Relaxed structures from a DFT study of these cases:
- interstitial He in ScAl (Pm-3m)
- a neutral Al vacancy in ScAl (Pm-3m)
- He trapped at a vacancy of Al in ScAl (Pm-3m)
- a neutral Sc vacancy in ScAl (Pm-3m)
- He trapped at a vacancy of Sc in ScAl (Pm-3m)
- He migration by the interstitial mechanism in ScAl (Pm-3m)

They can include metastable forms, forms that only their symmetry keeps from distorting, and reference structures, such as a clean host or a free molecule. Many lattices were held, and may come from another functional. Learned potentials proposed many of the starting structures, and made any amorphous part.

A supercell (54 Al, 1 He and 54 Sc atoms), relaxed in r2SCAN:
109
Lattice="10.1124 0 10.1124 0 10.1124 10.1124 0 -10.1124 10.1124" pbc="T T T"
Sc 0.034 0 3.37
Sc 3.37 -0.001 3.525
Al 1.648 -1.723 5.084
Al 1.648 1.724 5.083
Sc 3.371 0 6.745
Sc 3.371 -3.371 6.758
Sc 0 0 6.757
Sc 6.743 0 6.757
Sc 3.371 3.372 6.757
Al 1.694 -5.071 8.424
Al 1.689 -1.681 8.437
Al 5.053 -1.681 8.437
Al 1.69 1.682 8.437
Al 5.053 1.682 8.436
Al 1.694 5.071 8.424
Sc 0.006 -3.365 10.113
Sc 3.371 -3.386 10.119
Sc 6.737 -3.365 10.112
Sc 3.372 0 10.113
Sc 6.758 0.001 10.119
Sc 0.006 3.365 10.113
Sc 3.371 3.387 10.12
Sc 6.737 3.366 10.113
Al 1.604 -8.345 11.798
Al 1.679 -5.084 11.797
Al 5.064 -5.083 11.797
Al 1.691 -1.68 11.797
Al 5.052 -1.68 11.796
Al 8.454 -1.691 11.797
Al 1.691 1.681 11.798
Al 5.052 1.681 11.797
Al 8.454 1.692 11.797
Al 1.68 5.084 11.797
Al 5.063 5.084 11.796
Al 1.605 8.346 11.797
Sc 3.372 -6.774 13.483
Sc 6.775 -6.708 13.51
Sc 0.006 -3.365 13.481
Sc 3.372 -3.386 13.474
Sc 6.737 -3.365 13.481
Sc 10.081 -3.402 13.508
Sc 3.372 0 13.481
Sc 6.757 0 13.475
Sc 0.006 3.366 13.481
Sc 3.372 3.387 13.475
Sc 6.737 3.366 13.481
Sc 10.081 3.403 13.509
Sc 6.774 6.709 13.509
Sc 3.372 6.775 13.482
Al 5.095 -8.389 15.196
Al 1.695 -5.071 15.169
Al 5.048 -5.07 15.171
Al 8.428 -5.055 15.186
Al 1.69 -1.681 15.157
Al 5.053 -1.682 15.158
Al 8.442 -1.677 15.17
Al 1.69 1.682 15.157
Al 5.053 1.682 15.158
Al 8.442 1.677 15.17
Al 1.695 5.072 15.169
Al 5.048 5.072 15.17
Al 8.428 5.056 15.186
Al 5.095 8.389 15.197
Sc 3.371 -3.371 16.837
Sc 6.748 -3.376 16.828
Sc 0 0 16.836
Sc 3.371 0 16.848
Sc 6.743 0 16.837
Sc 3.371 3.372 16.836
Sc 6.748 3.377 16.827
Sc 6.747 -6.736 16.879
Sc 10.108 -3.376 16.88
Sc 10.108 3.376 16.879
Sc 6.748 6.737 16.88
Al 8.443 -8.435 18.536
Al 8.429 -5.057 18.52
Al 5.047 -5.041 18.536
Al 1.648 -1.722 18.51
Al 5.094 -1.722 18.51
Al 8.413 -1.675 18.537
Al 1.648 1.724 18.51
Al 5.094 1.723 18.51
Al 8.413 1.676 18.536
Al 5.047 5.042 18.536
Al 8.429 5.057 18.52
Al 8.443 8.436 18.536
Sc 3.37 0 20.07
Sc 10.081 -6.71 20.198
Sc 6.775 -3.403 20.196
Sc 3.371 -3.337 20.223
Sc 0.034 0.001 20.224
Sc 6.708 0.001 20.223
Sc 10.097 0.001 20.232
Sc 3.371 3.338 20.224
Sc 6.775 3.404 20.196
Sc 10.081 6.71 20.198
Al 8.428 -5.056 21.909
Al 5.141 -1.769 21.908
Al 8.399 -1.692 21.909
He 3.382 0.003 21.91
Al 8.399 1.692 21.91
Al 5.142 1.771 21.909
Al 8.428 5.057 21.909
Sc 6.708 0 23.595
Sc 10.097 0 23.586
Al 8.413 -1.676 25.282
Al 8.412 1.676 25.282
Sc 10.108 -3.376 26.939
Sc 10.108 3.376 26.939

A supercell (53 Al, 1 He and 54 Sc atoms), relaxed in r2SCAN:
108
Lattice="10.1124 0 10.1124 0 10.1124 10.1124 0 -10.1124 10.1124" pbc="T T T"
Sc 0.032 0.027 3.397
Sc 3.341 0.032 3.4
Sc 0.034 3.336 3.399
He 1.696 1.697 5.049
Al 1.689 -1.667 5.052
Sc 0.002 -3.37 6.74
Sc 0.038 0.031 6.705
Sc 3.345 0.03 6.712
Sc 0.034 3.34 6.708
Sc 3.342 3.337 6.706
Al 1.688 -5.053 8.427
Al 1.687 -1.679 8.418
Al 5.048 -1.674 8.412
Al 1.688 1.685 8.407
Al 5.052 1.687 8.416
Al 1.688 5.049 8.416
Sc 0.002 -6.74 10.11
Sc 0.002 -3.371 10.111
Sc 3.374 -3.371 10.11
Sc 0.002 -0.002 10.109
Sc 3.376 -0.002 10.109
Sc 6.745 0 10.11
Sc 0.001 3.373 10.109
Sc 3.376 3.373 10.108
Sc 0.003 6.742 10.11
Sc 0.001 10.11 10.111
Al 1.689 -8.429 11.812
Al 1.689 -5.065 11.804
Al 5.046 -5.07 11.808
Al 1.688 -1.688 11.793
Al 5.058 -1.683 11.797
Al 8.442 -1.673 11.807
Al 1.689 1.686 11.795
Al 5.062 1.687 11.792
Al 8.437 1.687 11.802
Al 1.689 5.058 11.792
Al 5.057 5.053 11.797
Al 1.69 8.434 11.803
Sc 3.342 -6.772 13.512
Sc 0.002 -3.372 13.479
Sc 3.375 -3.371 13.479
Sc 6.744 -3.371 13.48
Sc 0.004 0.001 13.481
Sc 3.374 0.001 13.48
Sc 6.745 -0.001 13.479
Sc 0.003 3.371 13.481
Sc 3.374 3.371 13.481
Sc 6.745 3.372 13.479
Sc 0.002 6.743 13.479
Sc 3.375 6.742 13.479
Al 5.043 -8.429 15.166
Al 1.688 -5.074 15.166
Al 5.051 -5.065 15.166
Al 8.428 -5.054 15.166
Al 1.689 -1.684 15.165
Al 5.061 -1.687 15.166
Al 8.437 -1.678 15.167
Al 1.689 1.686 15.166
Al 5.059 1.686 15.167
Al 8.447 1.685 15.166
Al 8.438 5.048 15.165
Al 1.688 5.056 15.165
Al 5.062 5.058 15.166
Al 5.052 8.434 15.165
Sc 6.745 -6.74 16.853
Sc 0.002 -3.371 16.852
Sc 3.375 -3.372 16.852
Sc 6.744 -3.371 16.853
Sc 0.003 0 16.851
Sc 3.373 0 16.851
Sc 6.745 -0.001 16.853
Sc 0.003 3.371 16.851
Sc 3.373 3.371 16.852
Sc 6.746 3.372 16.853
Sc 3.375 6.743 16.853
Sc 6.746 6.742 16.851
Sc 6.744 10.11 16.853
Al 8.428 -8.427 18.539
Al 5.046 -5.07 18.523
Al 8.433 -5.057 18.535
Al 1.689 -1.688 18.539
Al 5.056 -1.683 18.534
Al 8.445 -1.671 18.522
Al 1.688 1.685 18.536
Al 5.061 1.685 18.538
Al 8.439 1.684 18.528
Al 8.444 5.043 18.523
Al 5.057 5.055 18.534
Al 8.432 8.429 18.535
Sc 6.745 -6.74 20.222
Sc 3.375 -3.371 20.222
Sc 6.745 -3.37 20.222
Sc 3.376 -0.002 20.223
Sc 6.744 -0.001 20.222
Sc 3.376 3.373 20.222
Sc 6.745 3.371 20.222
Sc 6.745 6.741 20.222
Al 8.444 -5.071 21.922
Al 5.045 -1.671 21.922
Al 8.433 -1.682 21.91
Al 5.051 1.685 21.915
Al 8.428 1.685 21.905
Al 8.432 5.054 21.91
Sc 6.745 -3.371 23.591
Sc 6.743 -0.001 23.591
Sc 6.744 3.372 23.591
Al 8.428 -1.687 25.277
Al 8.43 1.685 25.278

A supercell (54 Al, 1 He and 53 Sc atoms), relaxed in r2SCAN:
108
Lattice="10.1124 0 10.1124 0 10.1124 10.1124 0 -10.1124 10.1124" pbc="T T T"
Sc 0 -3.32 3.319
Sc 3.321 -0.001 3.32
Sc 0 3.32 3.32
Sc 0 0 3.445
Al 1.69 -1.69 5.08
Al 1.691 1.69 5.08
Sc 0 -3.377 6.735
Sc 3.378 0 6.735
Sc 0 3.377 6.735
Sc 0 -6.791 6.792
Sc 0 0.001 6.769
Sc 6.792 -0.001 6.792
Sc 0 6.792 6.793
Al 1.692 -5.033 8.419
Al 1.701 -1.701 8.411
Al 5.033 -1.692 8.42
Al 1.702 1.702 8.411
Al 5.033 1.692 8.42
Al 1.692 5.032 8.42
Sc 3.322 -6.791 10.112
Sc 0.001 -6.661 10.112
Sc 3.376 -3.377 10.112
Sc 0.001 -3.346 10.112
Sc 6.792 -3.321 10.113
Sc 0 0.001 10.113
Sc 3.345 0 10.112
Sc 6.659 0 10.113
He 10.109 0.001 10.109
Sc 0 3.345 10.112
Sc 6.791 3.321 10.113
Sc 3.377 3.377 10.112
Sc 0 6.659 10.113
Sc 3.321 6.791 10.113
Al 1.568 -8.546 11.675
Al 8.546 -1.566 11.675
Al 8.543 1.568 11.679
Al 1.568 8.545 11.676
Al 5.056 -5.055 11.779
Al 1.692 -5.033 11.805
Al 1.702 -1.701 11.814
Al 5.032 -1.692 11.805
Al 1.703 1.702 11.814
Al 5.032 1.692 11.805
Al 1.692 5.032 11.805
Al 5.056 5.056 11.779
Sc 6.792 0 13.432
Sc 3.344 -6.769 13.457
Sc 6.725 -6.725 13.501
Sc 0 -3.377 13.49
Sc 3.386 -3.387 13.501
Sc 6.77 -3.342 13.456
Sc 0 0 13.456
Sc 3.377 0 13.491
Sc 6.769 3.343 13.456
Sc 0 3.377 13.49
Sc 3.388 3.388 13.501
Sc 6.726 6.725 13.5
Sc 3.343 6.77 13.456
Al 1.69 -1.69 15.146
Al 1.69 1.69 15.146
Al 5.057 -8.447 15.169
Al 1.666 -5.056 15.169
Al 5.056 -5.055 15.169
Al 8.447 -5.056 15.168
Al 5.057 -1.666 15.169
Al 8.422 -1.691 15.192
Al 5.058 1.665 15.169
Al 8.421 1.691 15.191
Al 1.666 5.057 15.168
Al 5.056 5.057 15.168
Al 8.447 5.056 15.169
Al 5.056 8.446 15.169
Sc 3.388 -6.725 16.836
Sc 6.726 -3.387 16.837
Sc 0 0.001 16.781
Sc 6.736 0 16.847
Sc 6.725 3.388 16.837
Sc 3.387 6.725 16.837
Sc 6.769 -6.768 16.88
Sc 3.343 -3.343 16.882
Sc 3.321 0 16.904
Sc 3.344 3.344 16.88
Sc 6.769 6.769 16.881
Al 8.421 -5.032 18.533
Al 5.081 -1.692 18.532
Al 8.412 -1.702 18.524
Al 5.08 1.692 18.532
Al 8.411 1.702 18.524
Al 8.421 5.032 18.533
Al 5.056 -5.056 18.559
Al 5.056 5.057 18.559
Al 8.541 -8.542 18.658
Al 1.57 -1.568 18.662
Al 1.574 1.57 18.659
Al 8.542 8.543 18.661
Sc 6.736 -3.377 20.225
Sc 3.454 0 20.225
Sc 6.767 0 20.225
Sc 6.735 3.377 20.225
Al 8.421 -5.032 21.917
Al 5.081 -1.692 21.917
Al 8.411 -1.702 21.926
Al 5.08 1.692 21.918
Al 8.411 1.702 21.926
Al 8.421 5.032 21.917
Sc 6.736 0 23.602
Al 8.423 -1.69 25.258
Al 8.421 1.691 25.258
